DFT results

Compound	Space group	Theory	Theoretical bandgap [eV]
Ba2FeCrO5	Cm	r2SCAN+U	1.80
ruthenium boride Ru2B3	P63/mmc	revTPSS	0.00
scandium indium oxide Sc3InO6	Ia-3	r2SCAN	3.64
Cd2Nb2O6F	Fd-3m	r2SCAN	0.00